DFT results

Q: What does r²SCAN+U+rVV10 shifted to the HSE06 gap give for Cs₃K₃MnCl₈ in R3̄m?
A: The real part of the refractive index at 589 nm with the electric field perpendicular to c is 1.58 and the RI at 589 nm (along c) is 1.59.

Task: estimate the r²SCAN+rVV10 result for (C₆H₈N₂)(C₆I₂F₄) in P1̄.
Answer: density of states effective mass for electrons 4.3 m0, CB effective density of states at 300 K 2.3e+20 per cm³, energy separation to the next conduction band 0.89 eV, effective hole mass 7.6 m0, valence-band density-of-states effective mass 6.4 m0 and VB effective density of states at 300 K 4e+20 per cm³

Q: What does r²SCAN + spin-orbit coupling give for C₅H₅N₉O₆ in P1̄?
A: The energy separation of the spin-split valence bands is 0.00 meV, the valence-band spin-splitting coefficient α is 0.00 eV Å, the spin-splitting energy ΔE (CB) is 0.00 meV and the CB spin-splitting coefficient α is 0.00 eV Å.

Task: estimate the r²SCAN+U result for Ga₂CrVO₆ in R3.
Answer: theoretical band gap 1.54 eV